Calculated properties

Crystal  System  Theory  Remark  log10 of the relative uptake rate on Cu(111) versus SiOCH at 150 °C  log10 of the relative uptake rate on Cu(111) versus SiOCH at 250 °C  log10 of the relative uptake rate on Cu(111) versus SiOCH at 350 °C
clean Cu(111) vs. SiOCH modelled as methylated a-SiO2 with 2.8 Si-CH3/nm² and 1.4 OH/nm²  initial uptake of bis(ethylcyclopentadienyl)ruthenium after the inhibitor acetic acid (100 Pa; a full layer wherever it stays), partial pressure of the precursor: 10 Pa  transition-state theory on r²SCAN+rVV10 (no better than guessing on published processes)  this method missed its lab check on sticking probabilities; first steps on ideal surfaces, not a film's selectivity; one patch of a glass that a learned potential made; the slab may have a lower form; this approach missed its lab check on selectivity; uptake on Cu(111) is rough  -23.8  -20.2  -17.6